NiAg$_{2}$O$_{2}$ [#166], N replacing O, 7.14% N / PBEsol+DMFT / maximum long-time d-shell magnetic moment in the paramagnetic phase 1.450 μ_B / largest instantaneous d-shell moment m$_{inst}$ 1.658 μ_B
Sn$_{4}$CuCo$_{2}$ [#166], (0001)-oriented surface, 8.7 Å film / HSE03 / vacuum work function 4.16 eV
Mo$_{3}$WS$_{6}$Se$_{2}$ [#44], neutral S antisite on the Se site, 24-atom cell / HSE06 / theoretical widest gap in the density of states around E$_{F}$ 1.198 eV / theoretical energy gap between occupied and unoccupied states 1.198 eV
Al$_{3}$PdCo$_{2}$Zr$_{3}$ [#189], (10$\bar{1}$0)-oriented surface, 12.0 Å film / LDA / vacuum work function 4.01 eV
RhRu$_{5}$Ta$_{6}$ [#12], (100)-oriented surface, 18.7 Å film / HSE06 (remark: doubtful: it includes the strain energy of another functional's geometry) / surface energy per unit area 3.17 J/m^2
Al$_{4}$CuNi$_{2}$ [#166] / MACE-MPA-0 (machine-learned potential) / C$_{44}$ 60.90 GPa / Poisson's ratio from the Hill-averaged bulk and shear moduli 0.286 / isotropic aggregate V$_{P}$ 6.623 km s⁻¹ / polycrystalline transverse sound velocity 3.627 km s⁻¹ / Debye characteristic temperature from elastic data 506.2 K
Al$_{5}$Ba$_{4}$ [#194], Cs replacing Ba (10-fold site), 1 in 16 / r²SCAN / theoretical energy gap between occupied and unoccupied states 0.000 eV
Na$_{2}$BeSiSe$_{4}$ [#82] / PBEsol / average ε$_{∞}$ 5.474 / zero-frequency electronic refractive index (directional average) 2.340 / optical anisotropy Δn (n$_{e}$ − n$_{o}$) -0.028